r2SCAN+rVV10 gives the reaction Mo(CO)6 → Mo(CO)5* + CO* on bare Pt(111) surface (A = 1.07 nm² per cell) (remark: its electronic state is in doubt) a Mo–C separation at the saddle point for the bond that breaks of 2.66 Å, a lower bound on the imaginary frequency of the transition state of 114 cm-1 and a ZPE contribution to the energy of the transition state measured from the separated reactants of 0.00 eV.
r2SCAN+rVV10 predicts that the reaction Mo(CO)6 → Mo(CO)5* + CO* on clean NiAl (110) facet (A = 0.92 nm² per cell) has a Mo–C separation at the saddle point for the bond that breaks of 2.37 Å, a lower bound on the imaginary frequency of the transition state of 107 cm-1 and a ZPE contribution to the energy of the transition state measured from the separated reactants of -0.02 eV.